[EAM (force field)] TiPt in Pnma (remark: doubtful: it relaxed to a cell whose proportions differ from the given one's by over 8%): total energy with respect to the P213 structure = -108.4 meV/atom